First-principles data

orthorhombic ordered PbZr₀.₅Ti₀.₅O₃ (space group Amm2) / SevenNet-l3i5 (machine-learned potential) (remark: without LO-TO splitting) / highest Γ-point phonon frequency 776 1/cm
AgTlI2 (space group I4/mcm), -1% biaxial strain in the (001) plane / DFT-PBEsol / energy difference ΔE with respect to the unstrained lattice 0.721 meV/atom / mean in-plane normal stress in the tension-positive convention -0.358 GPa